DFT results

GaAu2SrGe [P4/nmm]; r2SCAN; average partial charge on strontium by Bader partitioning 1.44 e; average partial charge on gold by Bader partitioning -0.94 e; average partial charge on gallium by Bader partitioning 0.37 e; average partial charge on germanium by Bader partitioning 0.08 e
CsFe3(SeO3)2F6 [P-3m1]; r2SCAN+U; in-plane (ab) hole effective mass 1.2 m_0
α-Ga4GeO8 [C2/m]; r2SCAN; ratio of bulk modulus to shear modulus 2.13; longitudinal sound velocity 7.12 km s⁻¹; sound velocity vT (shear mode) 3.82 km s⁻¹; average sound speed v_avg 4.27 km s⁻¹; Debye temp. 574 K; minimum lattice thermal conductivity 1.7 W m⁻¹ K⁻¹
Zr4Ni3Ir [Pmm2]; r2SCAN; atomic volume 17 Å^3/atom
Cr3Hf2Si [R-3m]; r2SCAN; E_f -0.2 eV/atom
Y3GeO8H3 [P2_1/m]; r2SCAN; effective hole mass parallel to b 0.92 m_0; a-axis hole effective mass 4.3 m_0
Zn16Y2Si [R3m]; r2SCAN; atomic volume 15 Å^3/atom
Nb4C3 [R3m]; r2SCAN; absorption cross section per unit volume of a small sphere in water from 400 to 700 nm 13 μm²/μm³; absorption cross section per unit volume of a small sphere in water from 700 to 1350 nm 3.7 μm²/μm³